r2SCAN+rVV10 gives paired Al_Hf and V_O at the 180° DW on (100) in o-HfO2 (Pca2_1) (tetragonal distortion in phase across the boundary, polar layers not offset, net charge +1, pair at nonpolar parent coordinates (0, 0, 0) and (0.25, -0.25, 0.25), O site of coordination number 3, 51 Å² of boundary per pair) a min. Al bond length (most stable DW site) of 1.82 angstrom, a Bader partial charge of the aluminum atom at its most favorable site at the domain wall of 2.59 e, a shortest bond length of Al in the energetically favoured domain of 1.81 angstrom and a Bader partial charge of the aluminum atom in its preferred domain of 2.59 e.